DFT (LDA) gives tungsten ruthenium germanide (WRu3Ge4) (R3, #146) a density of states N(E) averaged over approximately EF ± 0.4 eV of 0.630 states/eV per atom. DFT (LDA) gives P_S (5-fold site) in indium sulfide (In3S4) (P-1, #2) (on 1 of 20 sublattice sites) a density of states N(E) averaged over approximately EF ± 0.4 eV of 0.194 states/eV per atom. TM predicts that a 2D form of Fe3GeTe2 (iron germanium telluride) (P6_3/mmc, #194) (1L) has an E_vac − EF of 4.26 eV. hybrid DFT (HSE06) predicts that ordered FrBr0.4I0.6 (C2/m, #12) has a unit-cell parameter a of 18.20 Å, a unit-cell parameter b of 5.504 Å, a c of 13.44 Å, a density of 4.691 g/cm³, a mean NN distance of 3.831 Å and a lattice parameter β (conventional cell) of 119.4 degrees. GAM gives neutral Ta_Pt (site 1 of 4) in intermetallic Ta2Pt9Ni (P4/mmm, #123) (supercell of 24 atoms) a density of states N(E) averaged over approximately EF ± 0.4 eV of 0.630 states/eV per atom, a total spin moment per cell of 0.000 μB and a maximum site-projected spin moment of 0.000 μB. DFT-PBEsol predicts that Pb_Sn in intermetallic Pd9NiSn2 (P4/mmm, #123) (on 1 of 4 sublattice sites) (remark: doubtful) has a relative variation of the volume per atom of 0.906 %. PBEsol+SOC predicts that a (100)-oriented surface of intermetallic CoAg3Cu2 (C2/m, #12) (slab thickness = 4.1 Å) has a net magnetization of 0.30 Bohr magnetons per atom. PBEsol+SOC predicts that barium uranium cobalt oxide (Ba2UCoO6) (Fm-3m, #225) (remark: doubtful) has a density of states N(E) averaged over approximately EF ± 0.4 eV of 0.511 states/eV per atom. DFT (r2SCAN) gives a (010)-oriented surface of intermetallic Fe2Pt3 (Fdd2, #43) (slab thickness = 9.7 Å) (remark: doubtful: the cells may differ in a second way, such as a distortion that only some of them made, so their differences needn't come from the stated change) an E_vac − EF of 4.56 eV. DFT (r2SCAN) predicts that a neutral B vacancy in Co9B2Ge4 (I-42m) (30-atom cell) has a density of states N(E) averaged over approximately EF ± 0.4 eV of 0.646 states/eV per atom, a spin polarisation in the vicinity of the Fermi level of -41.29 %, a total spin moment per cell of 17.36 μB and a maximum site-projected spin moment of 1.355 μB. DFT (LDA) predicts that the (10-10) surface of Sc3AsS2 (P-3m1) (9.6 Å film) has an E_vac − EF of 3.77 eV. MS-PBEl gives strontium nickel germanide (Sr2NiGe) (R3m, #160) a density of states N(E) averaged over approximately EF ± 0.4 eV of 0.832 states/eV per atom.